First-principles data

Compound & Symmetry & System & Theory & Remark & C$_Q$(¹⁴N) [MHz] & net unpaired spin inside the atomic Voronoi polyhedron [electrons] \\
\hline
wurtzite GaN & P63mc & interstitial Pt, charge +3, spin 1/2, about C1 symmetry, nucleus: N with 4 Ga at 1.98 to 2.03 Å and 1 Pt at 2.37 Å, 2.37 Å from the atom with the most spin & r2SCAN on HSE06 geometries & this charge is never the stable one & 1.06 & 0.158 \\